tetragonal Ba2Pd4As3P [P-4m2, #115] was studied in DFT (r2SCAN), where its electrons per atom (filled shells, As 4p) equals 3.9, its band centre from the Fermi level (filled shells, As 4p) equals -3.24 eV, its electrons per atom (filled shells, P 3p) equals 3.8 and its band centre from the Fermi level (filled shells, P 3p) equals -3.37 eV.
MgCu6Al8 [R-3] was studied in DFT (r2SCAN), where its formation energy equals -0.20 eV/atom.
monoclinic Hf2TaSe6 [C2/m, #12] was studied in r2SCAN+rVV10, where its mean Bader basin volume (Hf) equals 12.9 Å³, its mean Bader basin volume (Ta) equals 13.7 Å³ and its mean Bader basin volume (Se) equals 30.3 Å³.
monoclinic C14H12CdN6O6 [P21/c, #14] was studied in r2SCAN+rVV10, where its mean Bader charge (Cd) equals 1.37 e, its mean Bader charge (C) equals 0.57 e, its mean Bader charge (O) equals -1.26 e, its mean Bader charge (N) equals -1.00 e and its mean Bader charge (H) equals 0.35 e.
orthorhombic TaNiP2 [Pnma, #62] was studied in DFT (r2SCAN), where its bulk modulus equals 194 GPa.
monoclinic Sc2TiS4 [C2/m, #12] was studied in DFT (r2SCAN), where its hole mass (along b) equals 0.84 m_e, its hole mass (at 13° from the normal to the bc plane) equals 1.3 m_e and its hole mass (at 13° from c) equals 4.5 m_e.
Within r2SCAN+rVV10, monoclinic Ba5BiI5 [C2/m, #12] is found to have a mean Bader charge (Ba) of 1.28 e, a mean Bader charge (Bi) of -1.94 e and a mean Bader charge (I) of -0.89 e.
Within r2SCAN+rVV10, orthorhombic KH2SI [Pmma, #51] is found to have a hole mass (along c) of 1.0 m_e, a hole mass (along b) of 1.8 m_e and a hole mass (along a) of 12 m_e.
tetragonal Ca2Pd4GaAl3 [P-4m2, #115] was studied in DFT (r2SCAN), where its states at the Fermi level per eV per atom of its element (Ca 3d) equals 0.38, its states at the Fermi level per eV per atom of its element (Pd 4d) equals 0.21, its states at the Fermi level per eV per atom of its element (Ga 4s) equals 0.048, its states at the Fermi level per eV per atom of its element (Ga 4p) equals 0.54 and its states at the Fermi level per eV per atom of its element (Al 3p) equals 0.49.
Ca4IrGa [C2/c] was studied in DFT (r2SCAN), where its nearest neighbours (Ca–Ir) equals 2.92 Å and its nearest neighbours (Ca–Ga) equals 3.19 Å.
orthorhombic BaLaMnSe4 [Cmcm, #63] was studied in r2SCAN+rVV10, where its band centre from the Fermi level (filled shells, Mn 3d) equals -3.62 eV, its electrons per atom (filled shells, Se 4p) equals 4.9 and its band centre from the Fermi level (filled shells, Se 4p) equals -2.58 eV.
MnP-type PdSn was studied in DFT (r2SCAN), where its elastic constant (C44) equals 44.3 GPa, its elastic constant (C55) equals 72.5 GPa and its elastic constant (C66) equals 77.7 GPa.
orthorhombic LaMnInTe3 [Cmcm, #63] was studied in r2SCAN+rVV10, where its energy above hull equals 105 meV/atom, its cohesive energy equals 3.94 eV/atom, its density equals 5.63 g/cm³ and its formation energy with spin-orbit coupling equals -0.962 eV/atom.
Within r2SCAN+rVV10, Sr8NiAg2 [C2/m] is found to have a volume of 43.0 Å³/atom.
Within r2SCAN+U, orthorhombic Ce2NCl2F [Ibam, #72] is found to have a gap slope with pressure of -59.0 meV/GPa, a calculated gap slope with log volume of 3.95 eV, a calculated least direct gap slope with log volume of 3.95 eV, a log moment slope with log volume of 0.04 and a hydrostatic bulk modulus of 67.0 GPa.
Within DFT (r2SCAN), Cu3Mo2O9 [Pnma] is found to have an electron mass (along c) of 12 m_e and an electron mass (along a) of 32 m_e.
trigonal ZnBeTe2 [P3m1, #156] was studied in r2SCAN+rVV10, where its nearest neighbours (Be–Te) equals 2.45 Å and its nearest neighbours (Zn–Te) equals 2.59 Å.
Within DFT (r2SCAN), orthorhombic Pd2AuIn2 [Cmc21, #36] is found to have a calculated band gap with spin-orbit coupling of 0.00 eV.
CaPd(PO4)2 [P-3] was studied in DFT (r2SCAN), where its mean Bader basin volume (Ca) equals 12.8 Å³, its mean Bader basin volume (Pd) equals 10.7 Å³, its mean Bader basin volume (P) equals 2.8 Å³ and its mean Bader basin volume (O) equals 13.5 Å³.
Within DFT (r2SCAN), tetragonal BaCu2GaSn [P4/nmm, #129] is found to have a reflectance (450 nm) of 47 %, a reflectance (550 nm) of 60 %, a reflectance (633 nm) of 65 % and a reflectance (650 nm) of 66 %.
hexagonal Ni2InGa [P63/mmc, #194] was studied in DFT (r2SCAN), where its states at the Fermi level equals 0.43 per eV per atom.
Within r2SCAN+rVV10, Sr2La4As3O2 [I4/mmm] is found to have an interband ε2 (3 eV) of 9.3 and an interband ε2 (5 eV) of 6.2.
Within DFT (r2SCAN), triclinic YbPd(CO3)2 [P-1, #2] is found to have a net magnetic moment of 0.00 μB/atom.
monoclinic ZrRuGa2 [P21/m, #11] was studied in DFT (r2SCAN), where its interband ε2 (3 eV) equals 17 and its interband ε2 (5 eV) equals 9.9.